Computed values

[r2SCAN+U] Ag₂NiMnO₄ (P2/m): principal EFG component V_zz at the Ni site = 4.10 ×10²¹ V/m², Ni quadrupolar asymmetry parameter η_Q = 0.12, magnitude of e²qQ/h at the Ni site = 16.0 MHz, Ni NQR frequency ν_NQR (highest line) = 8.04 MHz, principal EFG component V_zz at the Mn site = -4.89 ×10²¹ V/m², Mn quadrupolar asymmetry parameter η_Q = 0.71
[r2SCAN meta-GGA] Zr₂V₂Ru (I4/mmm): logarithmic derivative of the magnetic moment with respect to volume = 2.60, bulk modulus = 133 GPa